Calculations on monoclinic Ba4GaIr [C2/c, No. 15] with r2SCAN meta-GGA yield a mean Ba Bader volume of 35.6 Å3, a mean Ir Bader volume of 35.9 Å3 and a mean Ga Bader volume of 60.2 Å3.

Calculations on monoclinic Al11IrLa [C2/m, No. 12] with r2SCAN meta-GGA yield a mean La Bader volume of 22.1 Å3, a mean Ir Bader volume of 38.0 Å3 and a mean Al Bader volume of 14.8 Å3.

Calculations on Y2PtZn3 [Pmm2] with r2SCAN meta-GGA yield a mean Y Bader volume of 15.8 Å3, a mean Pt Bader volume of 27.2 Å3 and a mean Zn Bader volume of 20.4 Å3.

Calculations on RaTa2O6 [Pbam] with r2SCAN meta-GGA yield a mean Ra Bader volume of 26.0 Å3, a mean Ta Bader volume of 9.3 Å3 and a mean O Bader volume of 13.9 Å3.

Calculations on tetragonal BiIn2Sb [P-4m2, No. 115] with r²SCAN+rVV10 yield a mean In Bader volume of 29.0 Å3, a mean Bi Bader volume of 44.2 Å3 and a mean Sb Bader volume of 42.6 Å3.

Calculations on La5InS4 [I4/m] with r²SCAN+rVV10 yield a mean La Bader volume of 23.4 Å3, a mean In Bader volume of 38.5 Å3 and a mean S Bader volume of 29.1 Å3.

Calculations on orthorhombic Ag2Rb2S4Zr [C222, No. 21] with r²SCAN+rVV10 yield a mean Rb Bader volume of 28.3 Å3, a mean Ag Bader volume of 22.2 Å3, a mean Zr Bader volume of 13.8 Å3 and a mean S Bader volume of 31.9 Å3.

Calculations on Ag13Zn3 [Amm2] with r2SCAN meta-GGA yield a mean Ag Bader volume of 17.3 Å3 and a mean Zn Bader volume of 13.9 Å3.

With r2SCAN meta-GGA, we obtain for trigonal Ba2H6Mg [P-3m1, No. 164] a mean Ba Bader volume of 25.4 Å3, a mean Mg Bader volume of 5.8 Å3 and a mean H Bader volume of 11.7 Å3.

With r2SCAN meta-GGA, we obtain for TiNb2Si6 [C222] a mean Ti Bader volume of 9.7 Å3, a mean Nb Bader volume of 13.7 Å3 and a mean Si Bader volume of 15.4 Å3.

Calculations on C9H18N4O2 [P-1] with r²SCAN+rVV10 yield a mean C Bader volume of 7.2 Å3, a mean H Bader volume of 5.7 Å3, a mean O Bader volume of 17.3 Å3 and a mean N Bader volume of 12.8 Å3.

Calculations on rhombohedral Au2La2Ni15 [R-3m, No. 166] with r2SCAN meta-GGA yield a mean La Bader volume of 18.9 Å3, a mean Ni Bader volume of 12.2 Å3 and a mean Au Bader volume of 17.2 Å3.

With r2SCAN meta-GGA, we obtain for MgRu6P4 [P-6m2] a mean Mg Bader volume of 5.7 Å3, a mean Ru Bader volume of 14.7 Å3 and a mean P Bader volume of 13.8 Å3.

With r²SCAN+U, we obtain for triclinic In2MgO6V [P1, No. 1] a mean Mg Bader volume of 4.7 Å3, a mean In Bader volume of 11.9 Å3, a mean V Bader volume of 7.0 Å3 and a mean O Bader volume of 12.8 Å3.

With r²SCAN+U, we obtain for cubic Cu3NbNi4O12 [Im-3, No. 204] a mean Cu Bader volume of 9.6 Å3, a mean Ni Bader volume of 7.0 Å3, a mean Nb Bader volume of 9.7 Å3 and a mean O Bader volume of 9.6 Å3.

With r2SCAN meta-GGA, we obtain for orthorhombic PtSSi [Pbca, No. 61] a mean Pt Bader volume of 22.3 Å3, a mean Si Bader volume of 8.4 Å3 and a mean S Bader volume of 19.2 Å3.

Calculations on monoclinic Fe2O8P2Zn [C2/c, No. 15] with r²SCAN+U yield a mean Zn Bader volume of 9.7 Å3, a mean Fe Bader volume of 10.4 Å3, a mean P Bader volume of 2.7 Å3 and a mean O Bader volume of 13.8 Å3.

Calculations on monoclinic Co2SiY2 [C2/c, No. 15] with r2SCAN meta-GGA yield a mean Y Bader volume of 15.5 Å3, a mean Co Bader volume of 18.2 Å3 and a mean Si Bader volume of 21.3 Å3.

Calculations on tetragonal AuBaInMg2 [I4mm, No. 107] with r2SCAN meta-GGA yield a mean Ba Bader volume of 29.1 Å3, a mean Mg Bader volume of 9.7 Å3, a mean Au Bader volume of 44.2 Å3 and a mean In Bader volume of 45.4 Å3.

Calculations on RbBa2PuO6 [P21/c] with r²SCAN+U yield a mean Rb Bader volume of 24.0 Å3, a mean Ba Bader volume of 25.5 Å3, a mean Pu Bader volume of 13.0 Å3 and a mean O Bader volume of 16.2 Å3.

Calculations on monoclinic C4H5DyN2O7S [P21/c, No. 14] with r²SCAN+rVV10 yield a mean Dy Bader volume of 13.0 Å3, a mean C Bader volume of 7.8 Å3, a mean O Bader volume of 15.6 Å3, a mean N Bader volume of 13.7 Å3, a mean H Bader volume of 3.4 Å3 and a mean S Bader volume of 3.5 Å3.

Calculations on tetragonal rubidium calcium trichloride [I4/mcm, No. 140] with r²SCAN+rVV10 yield a mean Rb Bader volume of 29.6 Å3, a mean Ca Bader volume of 12.7 Å3 and a mean Cl Bader volume of 34.9 Å3.

Calculations on La2Ir3PdAs4 [P-4m2] with r2SCAN meta-GGA yield a mean La Bader volume of 20.6 Å3, a mean Ir Bader volume of 20.9 Å3, a mean Pd Bader volume of 18.0 Å3 and a mean As Bader volume of 17.1 Å3.

With r²SCAN+rVV10, we obtain for Ca2AgSi [R3m] a mean Ca Bader volume of 27.1 Å3, a mean Ag Bader volume of 29.8 Å3 and a mean Si Bader volume of 34.1 Å3.

With r²SCAN+U, we obtain for monoclinic MnNbO6Sr2 [C2/m, No. 12] a mean Sr Bader volume of 15.9 Å3, a mean Mn Bader volume of 7.7 Å3, a mean Nb Bader volume of 8.7 Å3 and a mean O Bader volume of 12.9 Å3.

Calculations on tetragonal Ag5Ca2Zn2 [P4/mmm, No. 123] with r2SCAN meta-GGA yield a mean Ca Bader volume of 14.0 Å3, a mean Ag Bader volume of 23.0 Å3 and a mean Zn Bader volume of 19.2 Å3.

With r2SCAN meta-GGA, we obtain for orthorhombic La2PdSi3 [Imm2, No. 44] a mean La Bader volume of 22.0 Å3, a mean Pd Bader volume of 23.2 Å3 and a mean Si Bader volume of 21.4 Å3.

With r2SCAN meta-GGA, we obtain for monoclinic Ba8InPd2Pt [P2/m, No. 10] a mean Ba Bader volume of 43.6 Å3, a mean Pd Bader volume of 51.1 Å3, a mean Pt Bader volume of 48.6 Å3 and a mean In Bader volume of 79.2 Å3.

Calculations on monoclinic C10H10F2N6O6 [P21/c, No. 14] with r²SCAN+rVV10 yield a mean C Bader volume of 6.2 Å3, a mean H Bader volume of 2.6 Å3, a mean O Bader volume of 16.9 Å3, a mean N Bader volume of 14.0 Å3 and a mean F Bader volume of 14.2 Å3.

With r2SCAN meta-GGA, we obtain for orthorhombic CoSiZr2 [Amm2, No. 38] a mean Zr Bader volume of 15.0 Å3, a mean Co Bader volume of 18.8 Å3 and a mean Si Bader volume of 21.2 Å3.

With r²SCAN+rVV10, we obtain for trigonal Al2Mg2Po5 [P-3m1, No. 164] a mean Mg Bader volume of 7.1 Å3, a mean Al Bader volume of 11.7 Å3 and a mean Po Bader volume of 51.2 Å3.

Calculations on BaPd2Bi2 [P21/m] with r²SCAN+rVV10 yield a mean Ba Bader volume of 27.0 Å3, a mean Pd Bader volume of 23.1 Å3 and a mean Bi Bader volume of 28.4 Å3.